At the r²SCAN level, CaLa2IrO6 [P21/c] shows a formation enthalpy of -2.8 eV atom⁻¹. According to r²SCAN, V₂CrB₆ [#191] has a V local moment of -0.16 μB and a Cr local moment of 1.80 μB. At the r²SCAN+rVV10 level, Y₅Zn₂Te₂ [#63] shows a worst-axis ρ_0λ of 116 ×10⁻¹⁶ Ω m² and a spin polarization of the current of 22 %. At the r²SCAN+rVV10 level, C₁₄H₂₄CuN₂O₁₀S₄ [#2] shows a m*_h,b of 6.2 m0 and a hole effective mass at 13° from [101̄] of 44 m0. According to r²SCAN+rVV10, C8H6BrNS2 [P21] has an electron effective mass m_n* (density of states) of 9.2 m0, an effective density of states in the conduction band at 300 K of 7e+20 per cm³, a ΔE to next CB of 0.00 eV, a m_h of 5.5 m0, a m_dh* of 7.7 m0 and an effective density of states for holes at T = 300 K of 5.4e+20 per cm³. At the r²SCAN level, BaSrAl2 [Amm2] shows a small-sphere absorption in water over the 400–700 nm range of 23 μm²/μm³ and a small-sphere absorption in water over the 700–1350 nm range of 8.2 μm²/μm³. According to HSE06, Ba₃ScSn₂O₉ [#164] has a calculated single-spin-channel band gap of 4.73 eV. According to r²SCAN, Sr2SnGe [Amm2] (remark: metallic, and in good metals electrons carry most of the heat) has a B/G of 1.45, a P-wave velocity V_P of 3.96 km s⁻¹, a shear-wave speed c_s of 2.38 km s⁻¹, an average sound speed v_avg of 2.63 km s⁻¹, a Θ_D of 247 K and a lower limit of lattice thermal conductivity of 0.48 W/mK. According to r²SCAN + spin-orbit coupling, CuMg₂GaSe₄ [#121] has a SO split-off energy of 0.094 eV, a valence-band spin splitting of 4 meV, an α (VB spin splitting) of 0.12 eV Å and a conduction-electron spin splitting of 0.00 meV. According to r²SCAN, CaCeO2Te [I4mm] has a valence-band separation E_v1 − E_v2 of 0.00 eV. According to r²SCAN, Sr₂Ni₂Au [#71] has an Im ε_inter at ħω = 0.5 eV of 56, an Im ε_inter at ħω = 0.75 eV of 34, an Im ε_inter at ħω = 1 eV of 23, an Im ε_inter at ħω = 1.25 eV of 23, an Im ε_inter at ħω = 1.5 eV of 16 and an Im ε_inter at ħω = 2 eV of 15. At the r²SCAN level, Na3AlO3 [P21/c] shows a volume per atom of 13 A^3/atom. According to r²SCAN, Rh₂PtZn [#8] has a shortest Rh–Rh distance of 2.65 angstrom and a closest Pt–Zn contact distance of 2.67 angstrom. According to r²SCAN, CaGaAl [#62] has a Ca 3d PDOS at E_F (states/eV/Ca atom) of 0.25, a Ga 4s PDOS at E_F (states/eV/Ga atom) of 0.043, a Ga 4p PDOS at E_F (states/eV/Ga atom) of 0.18 and an Al 3p PDOS at E_F (states/eV/Al atom) of 0.14. According to r²SCAN, LaRh₂Pt [#166] has a number of electrons in occupied 5d states per La atom of 2.1, a barycentre of the filled part of the La 5d band referenced to the Fermi energy of -2.71 eV, a number of electrons in occupied 4f states per La atom of 0.2, a barycentre of the filled part of the La 4f band referenced to the Fermi energy of -1.89 eV, a number of electrons in occupied 4d states per Rh atom of 8.2 and a barycentre of the filled part of the Rh 4d band referenced to the Fermi energy of -2.35 eV. According to r²SCAN, NaNiUS₄ [#11] has a density of states at the Fermi energy including spin-orbit interaction of 0.48 per eV per atom.